Formula  Case  Method  Remark  Minimum principal component of the elastic dipole tensor for q = 0 (positive = expansive) [eV]  P2 (q = 0), elastic dipole tensor eigenvalue with P1 ≤ P2 ≤ P3 (positive for expansion) [eV]  Elastic dipole tensor, max. principal value (q = 0, > 0 for expansion) [eV]
alpha-quartz GeO2  Mg on the Ge site, in its lowest form at each charge  r2SCAN  a doubtful state; not checked against measurements  -8.8  -2.1  10.3